First-principles data

B3LYP-D4/C-PCM run on transition state 3 in the aqueous-phase Si–Ge scission of the SiGe model cluster Si(OH)3-GeH3 by HF, 3 further explicit waters, etchant at 1 mol/L, associative path; at this point: H transfer finished: Si-Ge bond distance (bond to the leaving group) = 4.267 Å, imaginary frequency magnitude = 534 cm⁻¹
r2SCAN run on InGaZnO4 (space group P2/m), nearest-neighbor O_i–Sn_Ga pair, host with row-type Ga–Zn order, defect in charge state q = -1 finished: Bader atomic charge at a single O site (distance to defect centre: 5.5 Å) = -1.31 e
TASK on r²SCAN+rVV10 geometries run on Mo/o-HfO2/Mo stack in short circuit ((001)-oriented Pca2_1 film, (110)-oriented metal), 8-cation-layer film, bcc-Mo strained to the film lattice, abrupt monodomain model, polarization referenced to the cubic fluorite phase (remark: not checked against measurements) finished: normal component of the electric field within the film (negative if directed against the polarisation) = 1.5 MV/cm
r2SCAN run on H interstitial in amorphous In-Ga-O (In:Ga = 1:2), q = -1, H–Ga = 1.69 Å, H–In = 1.91 Å, nearest O at 2.41 Å from H (remark: a learned potential made the glass; this method's wavenumbers just missed their lab check) finished: highest H vibrational frequency in the harmonic approximation = 1667 cm⁻¹, Bader charge of H = -0.47 e
ωB97M-V//ωB97X-D3(BJ) run on gas-phase dissociative electron attachment e⁻ + Ir(EtCp)(CO)2 → Ir(CO)2⁻ + EtCp (remark: not checked against measurements; far from the other functionals) finished: 0 K thermochemical threshold energy = 2.42 eV
PBEsol ΔSCF on r²SCAN geometries run on stack of HfO2 (monoclinic, (010) orientation) between TiN(001) electrodes with its oxygen content raised by 7.5 atoms/nm², added Al atom (bonded to 1 O at 1.85 Å and 5 N at 1.95 to 2.28 Å; in the electrode's outer plane) at Al on N's site (in the electrode's outer plane) in a stack (remark: atoms' shifts narrowly missed their lab check; one small model of the interface; includes a wider rearrangement of the stack; atoms move off their sites; the oxide's binding energies are probably too high) finished: Al 2p CEBE (zero at EF, scale calibrated to one measured line) = 74.47 eV
r²SCAN+rVV10 run on clean (10-10) facet of AlN, etch step Br2(g) → Br (on 1 Al and 1 N) + Br (on 1 Al) (Br2 breaking its Br-Br bond), 0.93 nm² surface cell finished: HOMO level of the slab before the etch step (E_vac = 0) = -5.85 eV, slab conduction band minimum (CBM) including surface states, relative to vacuum, before reaction = -2.73 eV, Δμz per cell (TS − initial surface, z pointing out of the surface) = -0.41 e Å
r²SCAN + Landauer transport run on hcp Ru (10-12)[1-210] symmetrical tilt grain boundary containing Si, substitutional solute on the Ru site, 5.84 atoms nm⁻² (remark: this method missed its lab check on pure metals' clean boundaries; may not be converged) finished: segregation-induced change in GB specific resistance = 0.022 fΩ m², resistance-area product = 0.566 fΩ m², 1 − T̄ (T̄ = mean electron transmission probability) = 49.7 %, G/A (Landauer) = 0.8773 ×10¹⁵ S/m²
rev-vdW-DF2 run on solid W(iPr-guan)(C3H7N)Cl3 (C3H7N has SMILES CC(C)[N-2]), molecular solid with P-1 symmetry, 2-formula-unit primitive cell, idealized ordered version of a disordered crystal finished: mean W-Cl bond length = 2.386 Å, mean W-N bond length = 2.004 Å, shortest intermolecular Cl···H distance = 2.68 Å, shortest intermolecular C···H distance = 2.76 Å, shortest intermolecular H···H distance = 2.24 Å
rev-vdW-DF2 run on O loss from adsorbed MoO2 to give MoO* and O* on β-Mo2N(001) with Mo/N termination finished: dTS(Mo-O), breaking bond = 3.13 Å, TS imaginary mode frequency with a frozen slab (absolute value) = 179 cm⁻¹, net atomic Bader charges summed over the adsorbate in the transition state = -1.28 e, ZPE difference between transition state and initial state = -0.03 eV
r²SCAN+rVV10 run on a free-standing (100) film of 2 cation layers cut from polar orthorhombic (Pca21) HfO2, polar axis c, bare (remark: not checked against measurements; the film left that phase as it relaxed, and what it became depends on the search; the k-mesh can miss a band edge) finished: mean IE of the two faces = 7.75 eV, EA (average of both surfaces) = 3.10 eV, computed energy gap (counting any surface states) = 4.7 eV
r²SCAN+rVV10 run on wurtzite AlN with 12.5% B on the cation sublattice, fully relaxed Al42B6N48 supercell, one special quasi-random structure (remark: not checked against measurements) finished: unit-cell parameter a = 3.039 Å, cell length c = 4.877 Å